DFT results

YSbO2F2 in P-4m2
functional: r2SCAN meta-GGA
remark: doubtful: two programs disagree under PBEsol
extinction coefficient at 193 nm: 0.971

Au₂AgIn₂Sn in P4̄m2, under biaxial strain of -2.25% in the (001) plane
functional: HSE12s
remark: doubtful
energy relative to the unstrained cell: 5.507 meV/atom

ordered Hg₀.₅Zn₀.₅S in Pmc2₁
functional: DFT (PBEsol)
electron effective mass: 0.08 electron masses

HfZr4Cu in P4/mmm
functional: DFT (PBEsol)
resistivity times mean free path, ρλ (along c): 16.55 10⁻¹⁶ Ω m²
Poisson's ratio (Hill average): 0.342
longitudinal speed of sound in a polycrystal: 4.357 km/s
transverse speed of sound in a polycrystal: 2.135 km/s
elastic Debye temperature: 261.7 K

KNaSr₂Br₆ in R3
functional: HSE06 hybrid DFT
lowest optical phonon at the zone centre (negative if imaginary): 44.70 cm⁻¹

ZnRuGa in Pmmm, on the lattice of MgRuGa
functional: HSE06 hybrid DFT
lowest optical phonon at the zone centre (negative if imaginary): 94.54 cm⁻¹

CdSiPBi in I2₁2₁2₁, uniaxially strained by +2.4% along [010]
functional: BEEF-vdW
energy relative to the unstrained cell: 2.009 meV/atom
uniaxial stress, positive in tension: 1.007 GPa

BSeCl in Amm2, uniaxially strained by +1% along [010]
functional: DFT-LDA
volume: 22.7 Å³ per atom

Cu₂InGaTe₄ in I4̄, under biaxial strain of +2.25% in the (110) plane
functional: r2SCAN meta-GGA
volume: 29.7 Å³ per atom

CuGeAsSe in R3m
functional: PET-MAD-S 1.6 (machine-learned potential)
elastic constant C44: 29.03 GPa
Poisson's ratio (Hill average): 0.298
longitudinal speed of sound in a polycrystal: 4.414 km/s
transverse speed of sound in a polycrystal: 2.367 km/s
elastic Debye temperature: 281.3 K

Cu5As in Cmmm
functional: r2SCAN meta-GGA
lowest optical phonon at the zone centre (negative if imaginary): 101.7 cm⁻¹

AuC2N3 in Cmcm, +2.4% biaxial strain in the (001) plane
functional: HSE06+D3
lattice constant a: 3.636 Å
lattice constant b: 6.324 Å
lattice constant c: 16.56 Å
density: 4.588 g/cm³
mean distance to the nearest neighbour: 1.312 Å
shortest distance from Au to its first shell of neighbours: 1.952 Å

HfNi2P2 in P-3m1
functional: mBEEF
remark: doubtful: the average over energy may be far from the value at the Fermi level itself, and can even change the other way
density of states within about 0.2 eV of the Fermi level: 0.724 states/eV per atom

Lu5TlWO12 in P1
functional: r2SCAN meta-GGA
electron effective mass: 1.96 electron masses

Sc₂NiPd in P4/mmm
functional: HISS
lowest optical phonon at the zone centre (negative if imaginary): 110.9 cm⁻¹

HfCu₄Zn in F4̄3m
functional: HISS
computed band gap: 0.00 eV

HfTaNbSi₆ in P2
functional: PET-OMAD-S (machine-learned potential)
remark: without LO-TO splitting
highest zone-center phonon: 379 cm⁻¹

Nb₄Pd in Fmmm
functional: PET-OMAD-S (machine-learned potential)
lowest optical phonon at the zone centre (negative if imaginary): 38.83 cm⁻¹

ferroelectric LiTaO₃ in R3c, P = 15 GPa
functional: r2SCANh
computed smallest direct gap: 5.570 eV
observed: LiTaO3 (R3c) at ambient pressure: smallest direct gap 4.9 eV (298 K)

Cs₃AgTe in P6₃/m, uniaxially strained by -0.5% along [0001]
functional: DFT-LDA
remark: doubtful
density of states within about 0.2 eV of the Fermi level: 0.341 states/eV per atom

SnGe5Se5Te in P3m1, at 0.5 GPa
functional: PET-OMAD-S (machine-learned potential)
volume: 23.0 Å³ per atom

Ga5In3P8 in P3m1
functional: GFN1-xTB (tight binding)
lowest optical phonon at the zone centre (negative if imaginary): 28.75 cm⁻¹

NaScAg₂Cl₆ in R3, (0001) biaxial strain, ε∥ = +1.5%, ε⊥ = 0
functional: r2SCAN meta-GGA
energy relative to the unstrained cell: 2.574 meV/atom
mean in-plane stress, positive in tension: 1.111 GPa

MoO₂I₂ in Cc, constrained to the MoO₂Br₂ lattice
functional: r2SCAN+rVV10
mean distance to the nearest neighbour: 2.097 Å
mean distance from the I site to its first shell of neighbours: 2.625 Å